monoclinic C<sub>6</sub>H<sub>13</sub>Cl<sub>2</sub>Fe<sub>2</sub>NO<sub>11</sub> (space group Cc, #9)
functional: DFT-HSE06
size of the largest magnetic moment inside any iron atomic sphere: 3.97 μB
size of the largest magnetic moment inside any chlorine atomic sphere: 0.13 μB

monoclinic Al<sub>6</sub>Hf<sub>2</sub>Si (space group C2/m, #12)
functional: DFT-r2SCAN
resistivity × MFP, worst axis: 20.1 ×10⁻¹⁶ Ω m²